First-principles data

When Mn6VTi2Hf2Si (P-3m1, no. 164) is calculated with r2SCAN meta-GGA, the maximum local moment m_max is 2.50 μ_B, the saturation magnetization is 0.55 T and the Fermi-level spin polarization magnitude is 3 %.

When FeCoSe3 (Pmn21, no. 31) is calculated with r2SCAN+rVV10, the maximum local moment m_max is 3.08 μ_B, the saturation magnetization is 0.00 T, the Fermi-level spin polarization magnitude is 0.00 % and the energy by which FM order is favored over the best competing order is -40 meV per magnetic atom.

When MnLiSb (P4/nmm, no. 129) is calculated with r2SCAN+rVV10, the maximum local moment m_max is 4.21 μ_B, the saturation magnetization is 0.00 T and the energy by which FM order is favored over the best competing order is -305.4 meV per magnetic atom.

When Al2FeMg (Cmcm, no. 63) is calculated with r2SCAN meta-GGA, the maximum local moment m_max is 1.99 μ_B, the saturation magnetization is 0.00 T, the Fermi-level spin polarization magnitude is 0.00 % and the energy by which FM order is favored over the best competing order is -93 meV per magnetic atom.

We ran r2SCAN+U+rVV10 on MnZn2O4 (Imma, no. 74) and found that its maximum local moment m_max is 2.63 μ_B, its saturation magnetization is 0.00 T and its energy by which FM order is favored over the best competing order is -5 meV per magnetic atom.

When Mn2FeRuO6 (Ibca) is calculated with r2SCAN+U, the maximum local moment m_max is 3.90 μ_B, the saturation magnetization is 0.22 T, the Fermi-level spin polarization magnitude is 100 % and the energy by which FM order is favored over the best competing order is -26 meV per magnetic atom.

When Cu3La2SrO7 (Pbam, no. 55) is calculated with r2SCAN+U, the maximum local moment m_max is 0.58 μ_B, the saturation magnetization is 0.00 T and the energy by which FM order is favored over the best competing order is -149 meV per magnetic atom.

We ran r2SCAN+U on Mn3Ni2Cd3O8 (C222, no. 21) (remark: the magnetic order is undecided) and found that its maximum local moment m_max is 4.23 μ_B, its saturation magnetization is 0.32 T and its energy by which FM order is favored over the best competing order is -44 meV per magnetic atom.

We ran r2SCAN meta-GGA on MoCrN2 (P-1, no. 2) and found that its maximum local moment m_max is 2.16 μ_B, its saturation magnetization is 0.00 T and its energy by which FM order is favored over the best competing order is -290 meV per magnetic atom.

We ran r2SCAN+rVV10 on VSnPt2Se6 (P21/m, no. 11) (remark: the magnetic order is undecided) and found that its maximum local moment m_max is 1.45 μ_B, its saturation magnetization is 0.06 T, its Fermi-level spin polarization magnitude is 38 % and its energy by which FM order is favored over the best competing order is 0.0 meV per magnetic atom.

We ran r2SCAN+rVV10 on Mo3IrTe5 (C2/m, no. 12) (remark: the magnetic order is undecided) and found that its maximum local moment m_max is 0.29 μ_B, its saturation magnetization is 0.01 T, its Fermi-level spin polarization magnitude is 7 % and its energy by which FM order is favored over the best competing order is 0.0 meV per magnetic atom.

When Cr2PbBaO5 (Pca21, no. 29) is calculated with r2SCAN+U, the maximum local moment m_max is 2.42 μ_B, the saturation magnetization is 0.00 T and the energy by which FM order is favored over the best competing order is -25 meV per magnetic atom.